Formula & Case & Method & Remark & Result \\
\hline
otherwise clean Si(001)-2×1, with its top layer of Ge & band of the antisymmetric Si-H stretch of SiH2 bonded to two Ge (one mode per cell) at the reacting site before the step SiH2* → SiH* + H* (bridging neighbouring atoms of two dimers in one row (Ge and Ge)), supercell cross-section 2.4 nm² & r2SCAN+rVV10 & - & band position (harmonic approximation) 2180 cm-1; anharmonic frequency (Morse estimate) 2100 cm-1; ν̃_harm with H replaced by ²H 1576 cm-1 \\
α-cristobalite SiO2(101) with 4.9 single silanols per nm² & band of the wag of SiH2 bonded to N and O (mixed with the C-C stretch of CH3 bonded to C; one mode per cell) at the reacting site after the step O-SiMe3* + SiH2(NEt2)2 → O-SiH2(NEt2)* + SiMe3(NEt2) (earlier: SiMe3(NMe2) binds at O-H and loses NMe2 as HNMe2), 1.6 nm² cell & GGA-PBEsol & such values missed their lab check in r2SCAN+rVV10; the product may have lower forms & band position (harmonic approximation) 898 cm-1 \\
amorphous InGaZnO$_{4}$ with 6.9 OH/nm² & gain peak (mostly the O-H stretch of OH bonded to Ga) in the infrared difference spectrum (after less before, reacting groups only, field normal to the surface, 20 cm-1 line width) of the step O-GaMe2* + H2O → O-GaMe(OH)* + CH4 (earlier: GaMe3 binds at O-H and loses Me as CH4), supercell cross-section 1.2 nm² & r2SCAN+rVV10 & such values missed their lab check in r2SCAN+rVV10; one small patch, and a learned potential made the glass; the product may have lower forms & band position (harmonic approximation) 3720 cm-1 \\
clean Ru(0001) & band of the wag of CH2 bonded to C and three Ru (one mode per cell) at the reacting site before the step Et* → CH2=CH2* + H* (earlier: Et is adsorbed alone), supercell cross-section 1.0 nm² & rev-vdW-DF2 & such values missed their lab check in r2SCAN+rVV10 & band position (harmonic approximation) 1339 cm-1 \\
a-Si$_{3}$N$_{4}$ with NH$_{2}$ and NH surface densities of 4.3 and 4.3 nm⁻² & band of the antisymmetric deformation of CH3 bonded to N (12 modes per cell) at the reacting site after the step N-H* + Hf(NMe2)4 → N-Hf(NMe2)3* + HNMe2, supercell cross-section 1.2 nm² & r2SCAN+rVV10 & such values missed their lab check in r2SCAN+rVV10; one small patch, and a learned potential made the glass; the product may have lower forms & intensity-weighted average harmonic wavenumber 1472 cm-1; ν̃_harm with H replaced by ²H 1063 cm-1 \\
H-covered (2×2)-In$_{0.5}$Ga$_{0.5}$P(001) & band of the Zn-C stretch of CH3 bonded to Zn (one mode per cell) at the reacting site after the step Zn(CH3)2(g) + H* → ZnCH3* + CH4(g) (at a surface P atom; with one H on each dimer), supercell cross-section 1.3 nm² & GGA-PBEsol & the product may have lower forms & band position (harmonic approximation) 581 cm-1 \\
4H-silicon carbide & Si$_{\mathrm{C}}$-v$_{\mathrm{C}}$, 4H polytype, charge -1, C1 symmetry, local vibrational mode: the 2nd highest of 2, in a phonon gap & HSE06 at r2SCAN's lattice & its lab check passed, but had no case like this & harmonic wavenumber ν̃ 653 cm-1 \\
H–Ge(100)(2×1) with one Ge–H bond per dimer atom & band of the rock of CH3 bonded to Si (the 3rd highest in wavenumber of 3 such; one mode per cell) at the reacting site after the step Ge-H* + SiMe3(NMe2) → Ge-SiMe3* + HNMe2, supercell cross-section 1.3 nm² & r2SCAN+rVV10 & the product may have lower forms & band position (harmonic approximation) 676 cm-1; ν̃_harm with H replaced by ²H 509 cm-1 \\
ZnO (zinc(II) oxide) & Cu$_{\mathrm{Zn}}$-Li$_{\mathrm{i}}$, charge +1, C1 symmetry, local vibrational mode: the highest of 2, mainly a stretch of O-Li & HSE06 at r2SCAN's lattice & its lab check passed, but had no case like this; may lie within the host's longitudinal optical band & harmonic wavenumber ν̃ 620 cm-1 \\
amorphous HfO$_{2}$ with 6.7 OH/nm² & band of the bend of OH bonded to Hf (one mode per cell) at the reacting site before the step O-H* + HfCl4 → O-HfCl3* + HCl, supercell cross-section 1.2 nm² & r2SCAN+rVV10 & such values missed their lab check in r2SCAN+rVV10; one small patch, and a learned potential made the glass & band position (harmonic approximation) 822 cm-1; ν̃_harm with H replaced by ²H 611 cm-1 \\
α-aluminum oxide & Y$_{\mathrm{Al}}$-O$_{\mathrm{i}}$, charge 0, C1 symmetry, local vibrational mode: the 2nd highest of 2, mainly a stretch of Al-O & r²SCAN & its lab check passed, but had no case like this; may lie within the host's longitudinal optical band & harmonic wavenumber ν̃ 909 cm-1; ω$_{harm}$ (¹⁶O→¹⁸O at defect O) 902 cm-1 \\
anatase (titania) & Mg$_{\mathrm{Ti}}$-H$_{\mathrm{i}}$, charge -1, C1 but nearly Cs symmetry, local vibrational mode: the highest of 2, mainly a stretch of O-H & HSE06 at r2SCAN's lattice & - & harmonic wavenumber ν̃ 3684 cm-1 \\